Computed values

crystal; system; theory; remark; result
CH3 adsorbed on Ru(10-15) precovered with 1.2 chd per nm²; 1.69 nm² cell, chd: 1,3-cyclohexadiene; rev-vdW-DF2; -; "nearest-neighbour C_ads–Ru_surf distance 2.15 Å; nearest-neighbour H_ads–Ru_surf distance 1.99 Å; length of the longest C-H bond within the adsorbed species 1.15 Å"
CH3 adsorbed on Ru/Si-terminated CsCl-type RuSi(110) precovered with 12.3 F per nm²; slab area 0.97 × 10⁻¹⁴ cm² per cell; rev-vdW-DF2; "the surface itself rearranges; the layer rearranges into a lower form than its reference; an adsorbed state may be short-lived; the layer has a lower arrangement that the search missed; may include a further rebuilding of the surface"; "nearest-neighbour C_ads–Ru_surf distance 2.19 Å; internal C-H bond length of the adsorbate 1.09 Å"